We ran DFT (LDA) on TiGeSi$_2$N$_4$O$_2$ (P1, No. 1) (remark: doubtful: it includes the strain energy of another functional's geometry) and found that its excess enthalpy over a mechanical mixture of Cc GeSiN$_2$O and Cc TiSiN$_2$O is 8.075 meV atom⁻¹.